{"compound": "(001) C1 Co2 Ga2 La2 surface", "space_group": "No. 12", "system": "La termination above Ga", "method": "DFT-r2SCAN", "surface energy [J/m²]": 0.85}